We ran transition-state theory on rev-vdW-DF2//r2SCAN+rVV10 on the reaction Ru(EtCp)2 → Ru(EtCp)* + EtCp* (Ru(EtCp)2 = bis(ethylcyclopentadienyl)ruthenium) on bare copper(100) (1.01 nm² surface unit cell, gas-phase pressure of 10 Pa) (remark: this method missed its lab check on sticking probabilities; crowded by its periodic images; with estimated vibrations) and found that its log10 of the net rate per site in s⁻¹, ignoring competing reactions (150 °C) is -12.1, its log10 of the net rate per site in s⁻¹, ignoring competing reactions (250 °C) is -10.0, its log10 of the net rate per site in s⁻¹, ignoring competing reactions (350 °C) is -8.4 and its log10 of the net rate per site in s⁻¹, ignoring competing reactions (450 °C) is -7.3.

We ran transition-state theory on r2SCAN+rVV10 on the reaction [C7H7N]H* + Hf(NMe2)4 → [C7H7N]Hf(NMe2)3* + HNMe2 (Hf(NMe2)4 = tetrakis(dimethylamido)hafnium) at a full inhibitor layer of p-toluidine (bound by toluidine + OH* → C7H8N* + H2O; 4.2 per nm²), less one molecule per cell, on amorphous HfO2 with 6.7 OH per nm² (1.19 nm² cell, gas at 10 Pa) (remark: not checked against measurements; an unconfirmed saddle; one patch of a glass that a learned potential made; other bonds change too; with estimated vibrations) and found that its log10 of the net rate per site in s⁻¹, ignoring competing reactions (150 °C) is -19.6, its log10 of the net rate per site in s⁻¹, ignoring competing reactions (250 °C) is -17.0 and its log10 of the net rate per site in s⁻¹, ignoring competing reactions (350 °C) is -15.3.

When the reaction SiH3(NiPr2) → SiH3* + NiPr2* (SiH3(NiPr2) = (diisopropylamino)silane) at a full inhibitor layer of butanethiol (bound by BuSH → C4H9S* + ½ H2; 6.1 per nm²) on bare tungsten(110) (1.48 nm² surface unit cell, gas-phase pressure of 10 Pa) is calculated with transition-state theory on rev-vdW-DF2//r2SCAN+rVV10 (remark: not checked against measurements; from a constrained structure, not a true saddle; the final products' energy is unknown; the inhibitors move aside, over an unknown barrier; with estimated vibrations), the log10 of the net rate per site in s⁻¹, ignoring competing reactions (150 °C) is -82.4, the log10 of the net rate per site in s⁻¹, ignoring competing reactions (250 °C) is -67.0 and the log10 of the net rate per site in s⁻¹, ignoring competing reactions (350 °C) is -56.5.

When the reaction Ru(EtCp)2 → C14H17Ru* + H* (by C-H scission, with the H going to the surface's O; Ru(EtCp)2 = bis(ethylcyclopentadienyl)ruthenium) at a full inhibitor layer of butanethiol (bound by BuSH → C4H9S* + ½ H2; 5.7 per nm²), less one molecule per cell, on Ru(0001), with a quarter layer of O in hcp hollows (2×2) (1.76 nm² cell, gas at 10 Pa) is calculated with transition-state theory on r2SCAN+rVV10 (remark: not checked against measurements; from a constrained structure, not a true saddle; the final products' energy is unknown; the inhibitors move aside, over an unknown barrier; the reference layer relaxed to a lower form; with estimated vibrations), the log10 of the net rate per site in s⁻¹, ignoring competing reactions (150 °C) is -35.2, the log10 of the net rate per site in s⁻¹, ignoring competing reactions (250 °C) is -28.7 and the log10 of the net rate per site in s⁻¹, ignoring competing reactions (350 °C) is -24.2.